We ran r2SCAN on a (103)-oriented surface of Cu2 Mn1 (space group No. 129) and found that its work function φ is 4.44 eV.